Simulation summary

| compound | system | method | remark | result |
|---|---|---|---|---|
| amorphous In-Ga-O with In:Ga = 2:1 | O atom (bonded to 3 In and 1 Ga at 2.06 to 2.24 Å), quenched structure 4, no defects | HSE06 on r2SCAN geometries | such values missed their lab check; a learned potential made the glass | quadrupole coupling C_Q of ¹⁷O -2.06 MHz |
| amorphous In-Zn oxide (In:Zn = 2:1) | O atom (bonded to 2 In and 2 Zn; 3.20 Å from the defect) at an O vacancy holding two H (charge 0; as two H on metals; the missing O was bonded to 4 In; nearest metals In at 2.1 Å, In at 2.3 Å, In at 2.4 Å, In at 2.8 Å and Zn at 3.7 Å) | LAK on r2SCAN geometries | such values missed their lab check; a learned potential made the glass | quadrupole coupling C_Q of ¹⁷O -1.93 MHz |
| amorphous In-Ga-O with In:Ga = 1:5 | O atom (bonded to 4 Ga at 1.84 to 2.21 Å), quenched structure 8, no defects | HSE06 on r2SCAN geometries | such values missed their lab check; a learned potential made the glass | quadrupole coupling C_Q of ¹⁷O -2.25 MHz |
| amorphous Ga-Zn-O with Ga:Zn = 5:1 | O atom (bonded to 4 Ga at 1.83 to 2.34 Å), quenched structure 8, no defects | HSE06 on r2SCAN geometries | such values missed their lab check; a learned potential made the glass | quadrupole coupling C_Q of ¹⁷O -3.82 MHz |
| amorphous In-Ga-Zn oxide (In:Ga:Zn = 3:2:1) | O atom (bonded to 3 In and 1 Zn at 1.94 to 2.54 Å), defect-free, quenched sample 4 | r2SCAN meta-GGA | such values missed their lab check; a learned potential made the glass | quadrupole coupling C_Q of ¹⁷O 4.73 MHz; field-gradient asymmetry η 0.61 |
| amorphous phase of In-Ga-Zn-O with 2:3:1 cation stoichiometry | O atom (bonded to 2 In and 2 Zn at 1.94 to 2.35 Å), quenched structure 4, no defects | r2SCAN meta-GGA | such values missed their lab check; a learned potential made the glass | quadrupole coupling C_Q of ¹⁷O -3.16 MHz; field-gradient asymmetry η 0.89 |
| amorphous Ga-Zn-O with Ga:Zn = 2:1 | O atom (bonded to 3 Ga and 1 Zn; to 2 Ga and 1 Zn without the defect; 3.12 Å from the defect) at an O vacancy (charge +2; the missing O was bonded to 2 Ga and 1 Zn; nearest metals Ga at 1.9 Å, Ga at 2.0 Å, Zn at 2.0 Å, Zn at 3.2 Å and Ga at 3.3 Å) | LAK on r2SCAN geometries | such values missed their lab check; a learned potential made the glass; includes a lasting rearrangement of the glass | quadrupole coupling C_Q of ¹⁷O -2.28 MHz |
| amorphous InGaZnO4 (cooled at 270 K/ps) | O atom (bonded to 2 In and 2 Ga; 3.16 Å from the defect) at an O vacancy with one H 4.0 Å away (charge -1; as H on metal; the missing O was bonded to 2 In and 1 Ga; the metals nearest to the vacant site are Zn at 1.7 Å, In at 2.0 Å, In at 2.5 Å, Zn at 3.0 Å and Ga at 3.5 Å) | HSE06 on r2SCAN geometries | such values missed their lab check; a learned potential made the glass; it may ionize in a larger cell; metals trap two of the electrons, and in HSE06 such forms are almost never as stable as charge +1 | quadrupole coupling C_Q of ¹⁷O 3.64 MHz |
| amorphous phase of In-Ga-Zn-O with 1:4:1 cation stoichiometry | O atom (bonded to 1 In and 2 Zn at 1.91 to 1.99 Å), quenched structure 3, no defects | HSE06 on r2SCAN geometries | such values missed their lab check; a learned potential made the glass | quadrupole coupling C_Q of ¹⁷O 5.92 MHz |
| amorphous Ga-Zn oxide (Ga:Zn = 1:5) | O atom (bonded to 1 Ga and 2 Zn; 3.10 Å from the defect) at an O vacancy holding two H (charge 0; as two H on metals; the missing O was bonded to 1 Ga and 3 Zn; nearest metals Ga at 1.8 Å, Zn at 2.0 Å, Zn at 2.7 Å, Zn at 2.8 Å and Zn at 3.1 Å) | LAK on r2SCAN geometries | such values missed their lab check; a learned potential made the glass | quadrupole coupling C_Q of ¹⁷O 3.35 MHz |
| amorphous In-Ga-O with In:Ga = 1:2 | O atom (bonded to 3 Ga; 3.11 Å from the defect) at an O vacancy (charge +2; the missing O was bonded to 3 Ga; nearest metals Ga at 1.9 Å, Ga at 2.2 Å, Ga at 2.6 Å, In at 2.8 Å and Ga at 3.1 Å) | HSE06 on r2SCAN geometries | such values missed their lab check; a learned potential made the glass; includes a lasting rearrangement of the glass | quadrupole coupling C_Q of ¹⁷O 4.92 MHz |
| amorphous Ga-Zn oxide (Ga:Zn = 1:1) | O atom (bonded to 1 Ga and 2 Zn at 1.82 to 1.94 Å) (the higher in coupling of 2 such), defect-free, quenched sample 5 | HSE06 on r2SCAN geometries | such values missed their lab check; a learned potential made the glass | quadrupole coupling C_Q of ¹⁷O 5.46 MHz |